Q: What does PBEsol give for AgAlBr3Cl in #1?
A: The formation energy is -1.05 eV per atom.

Q: What does r²SCAN give for alpha-ThSi2-type LaSi2 in I41/amd?
A: The formation energy is -0.71 eV per atom.
In experiments on it, the formation enthalpy is -0.633 eV/atom (298 K).

Q: What does PBEsol+D3(BJ) give for LiCd2InTe4 in I-42m?
A: The formation energy is -0.40 eV per atom.

Q: What does PET-MAD-S 1.6+D3(BJ) (machine-learned potential) give for Cd2MgS6Zn3 in #156 (P3m1 order with 21% unlike pairs)?
A: The formation energy is -1.08 eV per atom.

Q: What does MS-B86bl give for MnPdPtTe6 in #149 (remark: doubtful: it includes the strain energy of another functional's geometry)?
A: The formation energy is -0.36 eV per atom.

Task: estimate the optB88-vdW result for Ge6PbSe8 in R-3 (remark: doubtful: it includes the strain energy of another functional's geometry).
Answer: formation energy -0.22 eV per atom

Task: estimate the HSE06 result for Br2ClHTl4 in #10 (remark: doubtful: it includes the strain energy of another functional's geometry).
Answer: formation energy -0.58 eV per atom

Task: estimate the rev-vdW-DF2 result for C2PbTa in #156.
Answer: formation energy 0.86 eV per atom

Q: What does BEEF-vdW give for O5PV in #129 (started as P4/n)?
A: The formation energy is -2.26 eV per atom.
In experiments on O5PV (phase not stated), the formation enthalpy is -1658.5 kJ/mol (298 K).

Task: estimate the MACE-MPA-0 (machine-learned potential) result for Co4HfIn4Ni4Zr3 in #215.
Answer: formation energy -0.32 eV per atom

Task: estimate the PBEsol result for NaRhSe2 in #166.
Answer: formation energy -0.68 eV per atom

Task: estimate the r²SCAN result for Pd2NiSi4 in R-3m.
Answer: formation energy -0.30 eV per atom

Task: estimate the vdW-DF-cx result for AlPt2Sc2 in #71.
Answer: formation energy -1.11 eV per atom

Task: estimate the LDA result for HfS4Sr2 in #55 (remark: doubtful: it includes the strain energy of another functional's geometry).
Answer: formation energy -2.04 eV per atom

Task: estimate the HSE06 result for S4Se2Sn3Zn3 in #12 (remark: doubtful: it includes the strain energy of another functional's geometry).
Answer: formation energy -0.41 eV per atom

Task: estimate the MS-B86bl result for HgPbSe6Sn4 in #12.
Answer: formation energy -0.29 eV per atom

Task: estimate the HSE06 result for C4Nb2WZr in #160.
Answer: formation energy -0.57 eV per atom

Task: estimate the PBEsol result for CsF6Fe in #148.
Answer: formation energy -2.17 eV per atom

Task: estimate the r2SCAN+D4 result for S3Sb2 in #11.
Answer: formation energy -0.31 eV per atom
When S3Sb2 (phase not stated) is measured, the formation enthalpy is -33.9 kcal/mol (lilac form; from rhombic S).

Task: estimate the SevenNet-0 (machine-learned potential) result for Cl6GaTi in #148.
Answer: formation energy -1.33 eV per atom

Q: What does GAM give for C2InSc4Sn in #187?
A: The formation energy is -0.22 eV per atom.

Task: estimate the PBEsol result for Fe5Ga2Pb in #139.
Answer: formation energy 0.15 eV per atom

Task: estimate the HSE06 result for Co4FePd in #25 (remark: doubtful: it includes the strain energy of another functional's geometry).
Answer: formation energy -0.13 eV per atom

Task: estimate the r²SCAN result for Cd3Mg2Se5 in #44.
Answer: formation energy -1.04 eV per atom